Computed values

crystal	space group	theory	unscreened plasma energy of free electrons [eV]	least unscreened plasma energy over polarisations [eV]	lowest plasmon [eV]	width of clear window above plasmon [eV]	plasmonic quality −ε1/ε2 at 633 nm	sunlight absorbed by an opaque piece [%]
CuSeF	Pmn2₁	r2SCAN	3.94	1.38	4.97	0.16	0.29	44